Calculated properties

model SiOCH: methylated a-SiO2, 2.8 Si-CH3 nm⁻², 1.4 OH nm⁻², reaction [C8H17O3P]H* + Ru(EtCp)2 → [C8H17O3P]Ru(EtCp)* + EtCpH (Ru(EtCp)2 = bis(ethylcyclopentadienyl)ruthenium) at a full inhibitor layer of octylphosphonic acid (bound by OctPO3H2 + OH* → PC8H18O3* + H2O; 0.7 per nm²), cell footprint 1.45 nm², gas pressure set to 10 Pa; transition-state theory on HSE06-D3(BJ)//r2SCAN+rVV10 (remark: not checked against measurements; one patch of a glass that a learned potential made; the separated products may be too high; the slab may have a lower form; with estimated vibrations); Ea for desorption of the gaseous product (Arrhenius, 250 °C): 1.47 eV; log10[k_des(product) (s⁻¹)] at 250 °C: 5.0